First-principles data

| crystal | space group | system | theory | ΔE vs. the undeformed cell [meV/atom] | direction-averaged in-plane stress σ_ip (positive for tension) [GPa] |
|---|---|---|---|---|---|
| orthorhombic Nb2WMo | Pmm2 | (001)-plane biaxial strain: +1% | MACE-MPA-0 (machine-learned potential) | 3.372 | 3.129 |